DFT results

time-dependent r2SCAN run on Cu6FeSnS8 (F-43m) finished: main peak of electron energy loss by TDDFT = 19.9 eV
r2SCAN+rVV10 run on ordered PdSe0.5S0.5 (No. 115) finished: energy of formation = -0.38 eV per atom
r2SCAN+rVV10 run on Pd2GaSe (No. 11), spin-unpolarized finished: calculated band gap = 0.00 eV
HSE06 hybrid DFT run on Ba4MgSi2N6 (No. 70) finished: calculated band gap = 2.55 eV